HISS gives a substitutional F impurity at the O site (F(O)) in trigonal Na₂SO₃ (P-3, No. 147) (site fraction 1/18) a calculated widest gap near the Fermi level of 3.493 eV, a calculated gap between filled and empty levels of 3.493 eV, a net spin moment of the cell of 1 μB and a largest spin moment on one atom of 0.205 μB.

DD-r²SCANH predicts that rhombohedral YScCSe (R3m, No. 160) has a calculated widest gap near the Fermi level of 0.812 eV and a calculated gap between filled and empty levels of 0.812 eV.